Formula  Symmetry  System  measured  Functional  Calculated VBM–CBM gap [eV]
AgSbTeSe  R3m  -  -  hybrid DFT (HSE06)  0.15
alpha-quartz SiO2  P3221  -  band gap = 9.0 eV (quartz, approximate)  r2SCAN0  9.02
Cu2PSe4F  P-1  -  -  r2SCAN+rVV10  0.00
CsMgCl3·6H2O  C2/c  -  -  hybrid DFT (HSE06)  6.40
YFeGe  P4/nmm  -  -  DFT (r2SCAN)  0.00
Sb4As2Te3  R-3m  -  -  r2SCAN+D4  0.00
Zr2OSe3  P21/m  -  -  r2SCAN+rVV10  0.37
Be2Mn2HfSc  Imm2  non-spin-polarized  -  DFT (r2SCAN)  0.00
R-Nb2O5  C2/m  -  Nb2O5 (phase not stated): band gap = 3.4 eV (n-type)  hybrid DFT (HSE06)  3.73
Ni2MnLa  P63/mmc  -  -  DFT (r2SCAN)  0.00
BiAcOTeS  P4/nmm  -  -  hybrid DFT (HSE06)  0.88
Ru2BaO7  Ama2  -  -  DFT (r2SCAN)  0.00
IrZrAs  Pnma  -  -  r2SCAN+rVV10  0.00
K3Sr7V3O24S3F2  P3  start: r²SCAN  -  GW (G₀W₀@r2SCAN)  7.25
GaCdTeI3  Cm  -  -  r2SCAN+rVV10  1.86
Rb2K2ZrPo4  Pnma  -  -  DFT (r2SCAN)  2.19
TiScMnO5  Pnma  -  -  r2SCAN+U  1.13
CuPd2V  Pmmm  -  -  DFT (r2SCAN)  0.00
In2C  Pma2  non-spin-polarized  -  DFT (r2SCAN)  0.00
NiO  P63/mmc  -  NiO (phase not stated): band gap = 4.0 eV (charge-transfer gap)  hybrid DFT (HSE06)  4.44
ZnBi2O6  P42/mnm  -  band gap = 1.53 eV (trirutile)  hybrid DFT (HSE06)  0.51
AlNaH4  I41/a  -  -  hybrid DFT (HSE06)  5.81
Ti2Zr2Fe3Li2Na3O15  P3  -  -  hybrid DFT (HSE06)  3.32
MgHgZn2Te4  I-42m  -  -  hybrid DFT (HSE06)  1.88